DFT results

When triclinic ordered GeS0.5Se1.5 (space group P-1) is calculated with DFT (LDA), the electronic DOS in a window of about ±0.4 eV centered on the Fermi energy is 0.426 states/eV per atom.

When Pt at the Al position in H-phase AlTi2N (5.56% Pt) is calculated with DFT-r2SCAN, the electronic DOS in a window of about ±0.4 eV centered on the Fermi energy is 0.436 states/eV per atom.

We ran PBEsol+D3(BJ) on Ga at the Ge position (site 2 of 4) in orthorhombic tin germanide (SnGe5) (space group C2221) (1 in 20) and found that its electronic DOS in a window of about ±0.4 eV centered on the Fermi energy is 0.156 states/eV per atom.

We ran DFT-HSE06 on orthorhombic intermetallic CaZnIn4 (space group Cmcm) (remark: doubtful) and found that its electronic DOS in a window of about ±0.4 eV centered on the Fermi energy is 0.321 states/eV per atom.

When C at the N position in tetragonal strontium rhodium gold nitride (Sr2RhAuN) (space group P4/mmm) (1 in 6) is calculated with r²SCAN+SOC, the electronic DOS in a window of about ±0.4 eV centered on the Fermi energy is 0.369 states/eV per atom.

When Y6ZnSe5 (space group C2/m) is calculated with DFT-r2SCAN, the electronic DOS in a window of about ±0.4 eV centered on the Fermi energy is 0.340 states/eV per atom.

We ran DFT-r2SCAN on Mo substituting for Fe in MnFe (space group P-6m2) (1 in 18) and found that its electronic DOS in a window of about ±0.4 eV centered on the Fermi energy is 1.163 states/eV per atom.

When Pt at the Au position (next to 10 Au and 2 Ni) in cubic intermetallic NiAu7 (space group Fm-3m) (1 in 28) is calculated with AM05 (remark: doubtful), the electronic DOS in a window of about ±0.4 eV centered on the Fermi energy is 0.556 states/eV per atom.

We ran DFT-HSE06 on a neutral vacancy on the Zr sublattice (site 1 of 2) in hexagonal intermetallic MgZr6Sn (space group P-6m2) (24-atom cell) and found that its electronic DOS in a window of about ±0.4 eV centered on the Fermi energy is 0.725 states/eV per atom.

We ran GAM on Cu substituting for Al in TaCo2Al (space group Fm-3m) (1 in 8) and found that its electronic DOS in a window of about ±0.4 eV centered on the Fermi energy is 0.441 states/eV per atom, its near-EF spin polarization is 37.73 %, its net spin magnetization integrated over the cell is 14 Bohr magnetons and its highest spin moment of any atom is 1.040 Bohr magnetons.

When neutral antisite vanadium on the Ge sublattice in cubic vanadium iridium germanide (V6IrGe) (space group Pm-3) (32-atom cell) is calculated with DFT-r2SCAN, the electronic DOS in a window of about ±0.4 eV centered on the Fermi energy is 0.894 states/eV per atom.

We ran r²SCAN+SOC on a neutral vacancy on the Pt sublattice (site 1 of 3) in trigonal Pt3TaS4Se4 (space group P3m1) (36-atom cell) and found that its electronic DOS in a window of about ±0.4 eV centered on the Fermi energy is 0.411 states/eV per atom.

We ran r²SCAN+SOC on Sr2In7Ge (space group P-4m2) and found that its electronic DOS in a window of about ±0.4 eV centered on the Fermi energy is 0.297 states/eV per atom.

When Ta at the Mo position in A15 Mo3Ge (space group Pm-3n) (1 in 24) is calculated with DFT-r2SCAN, the electronic DOS in a window of about ±0.4 eV centered on the Fermi energy is 0.477 states/eV per atom.

When Pt substituting for Ru (site 1 of 4) in Ru4Rh (space group P-3m1) (4.17% Pt) is calculated with DFT-PBEsol, the electronic DOS in a window of about ±0.4 eV centered on the Fermi energy is 0.935 states/eV per atom.

When W at the Ti position (site 3 of 3) in tetragonal zirconium titanium nitride (Zr2Ti5N7) (space group I4/mmm) (10% W) is calculated with DFT-HSE06, the electronic DOS in a window of about ±0.4 eV centered on the Fermi energy is 0.302 states/eV per atom.

We ran DFT-r2SCAN on Hg substituting for Zn in Pd8Zn2P (space group P4/mmm) (1 in 8) and found that its electronic DOS in a window of about ±0.4 eV centered on the Fermi energy is 0.620 states/eV per atom.

We ran HISS on a neutral vacancy on the Sr sublattice in tetragonal intermetallic SrCa2Ga2 (space group P4/mbm) (30-atom cell) (remark: doubtful) and found that its electronic DOS in a window of about ±0.4 eV centered on the Fermi energy is 0.471 states/eV per atom.

We ran PBEsol+SOC on tetragonal iridium palladium nickel silicide (IrPdNi2Si2) (space group P4mm) and found that its electronic DOS in a window of about ±0.4 eV centered on the Fermi energy is 0.400 states/eV per atom.

When orthorhombic V3B3C (space group Cmcm) is calculated with HSEsol, the electronic DOS in a window of about ±0.4 eV centered on the Fermi energy is 0.298 states/eV per atom.

When tetragonal intermetallic V3Sn (space group P4/mmm) is calculated with OFR2, the electronic DOS in a window of about ±0.4 eV centered on the Fermi energy is 0.921 states/eV per atom.

We ran DFT-HSE06 on Cd at the Cu position in hexagonal intermetallic Hf3Cu2Zn3 (space group P-62m) (1 in 6) and found that its electronic DOS in a window of about ±0.4 eV centered on the Fermi energy is 0.536 states/eV per atom.

We ran DFT-HSE06 on Sn at the Mg position (14-fold site) in tetragonal intermetallic Mg5PdAl (space group P4/mmm) (1 in 20) and found that its electronic DOS in a window of about ±0.4 eV centered on the Fermi energy is 0.292 states/eV per atom.

When Cl at the O position (site 2 of 3) in monoclinic WPO5 (space group C2/c) (1 in 20) is calculated with DFT-HSE06 (remark: doubtful: the cells may differ in a second way, such as a distortion that only some of them made, so their differences needn't come from the stated change), the electronic DOS in a window of about ±0.4 eV centered on the Fermi energy is 0.238 states/eV per atom.